Simulation summary

Q: What does PBE give for the (0001) hexagonal SnMn₃ surface in P6₃/mmc, #194 (6.5 Å thin film)?
A: The spin polarization near E_F is -41.89 % and the largest atomic spin magnetic moment is 3.361 μ_B.